Simulation summary

PbInPt (P4/nmm, tetragonal) by rev-vdW-DF2 => N(E) within ~0.2 eV of EF 0.369 states/eV per atom
VCo (Pm-3m, cubic) by LDA => net magnetization 0.89 μB per atom
CuYSe2 (C2/m, monoclinic) by r2SCAN => bulk modulus B0 56 GPa
La3Te4 (R-3m, rhombohedral) by optPBE-vdW => N(E) within ~0.2 eV of EF 0.418 states/eV per atom
ordered BiSbS1.5Te1.5 (P2/m, monoclinic) by r²SCAN+D3(BJ) => formation energy from the elements -0.27 eV atom⁻¹
Be5Fe (F-43m), +3% uniaxial strain along [001] by PBEsol => net magnetization 0.23 μB per atom
CH7N7O4 (Pc, monoclinic) by HISS => average electron effective mass 5.88 m₀
B6P3AsSb2 (P3m1, trigonal) by r2SCAN => average electron effective mass 0.35 m₀
Cu3Au-type Ir3Ti, external pressure of 6 GPa by TPSS => N(E) within ~0.2 eV of EF 0.665 states/eV per atom, ⟨vF⟩ 4.850 10⁵ m/s
ordered Sr0.2Ba0.8O (C2/m, monoclinic) by r2SCAN (remark: doubtful: it includes the strain energy of another functional's geometry) => formation energy from the elements -2.73 eV atom⁻¹
In2GaBP4 (Aem2) by HSE06 => volume per atom 20.1 Å^3/atom
Ca2AsH (P4/nmm), on the lattice of Ca2SbH by HSE06 => mean nearest-neighbour distance 2.543 Å, mean distance d_avg of the 14 nearest atoms from the As site 3.385 Å